DFT results

When the breaking of the Si-O bond in a cluster model of SiO2, SiF3-OSiF3, by HF with H3O⁺ participation in the aqueous phase (associative route in 1 M pre-associated etchant with 3 extra explicit solvent waters) is calculated with LC-ωPBE-D3(BJ)/SMD//B3LYP-D4 (remark: this method missed its lab check), the ΔGPC relative to isolated reactants (T = 25 °C) is 33.6 kJ/mol. We ran PBE0-D3(BJ)//ωB97X-D3(BJ) on the gas-phase dissociative electron attachment e⁻ + Ru(NH2) → Ru⁻ + NH2 (remark: not checked against measurements; an atom's spin-orbit lowering may be too small) and found that its thermochemical threshold Eth(0 K) is 1.85 eV. When the reaction SiClI2* → SiClI* + I* on Ni/Si-terminated NiSi(111) is calculated with rev-vdW-DF2 (remark: this method missed its lab check), the energy barrier for the surface reaction from the adsorbed initial state is 0.06 eV. We ran LC-ωPBE-D3(BJ)/SMD//B3LYP-D4 on the aqueous cleavage of the Si-O bond of Si(OH)3-OGa(OH)2(H2O) (a cluster model of a silicate of Ga) by F⁻ (3 further explicit waters, etchant at 1 mol/L, associative path) (remark: this method missed its lab check; the change with temperature is unreliable; a lower path may exist; the metal has fewer neighbors than in many solids, so may react far more easily than its film; the metal may hold too few waters; forms with a further bridge, which can be much lower, were left out) and found that its log₁₀(k_TST/s⁻¹) per bond (80 °C, [etchant] = 1 M) is 2.1.